DFT results

Within MACE-MPA-0 (machine-learned potential), orthorhombic In3As2Sb [Imm2] is found to have a Voigt–Reuss–Hill shear modulus of 17.78 GPa, a Young's modulus E in the Hill approximation of 47.19 GPa, a Poisson's ratio from the Hill-averaged bulk and shear moduli of 0.327, a theoretical Vickers hardness (Hv, empirical model) of 2.684 GPa, a polycrystalline P-wave velocity of 3.591 km/s and a shear sound speed (polycrystalline) of 1.820 km/s.
Within LDA, MgZnO2 [Pmn21] is found to have a Voigt–Reuss–Hill shear modulus of 42.73 GPa and a Young's modulus E in the Hill approximation of 116.3 GPa.
orthorhombic ordered W0.5Mo0.5N [Pmm2] was studied in MACE-MPA-0 (machine-learned potential), where its Voigt–Reuss–Hill shear modulus equals 210.2 GPa and its Young's modulus E in the Hill approximation equals 543.7 GPa.
Within MACE-MPA-0 (machine-learned potential), Na3LiBr4 [P-43m] is found to have a Voigt–Reuss–Hill shear modulus of 2.15 GPa, a Young's modulus E in the Hill approximation of 6.16 GPa, an elastic stiffness constant C11 of 15.73 GPa, an elastic stiffness constant C12 of 14.41 GPa, an elastic stiffness constant C44 of 4.49 GPa and a Poisson's ratio from the Hill-averaged bulk and shear moduli of 0.431.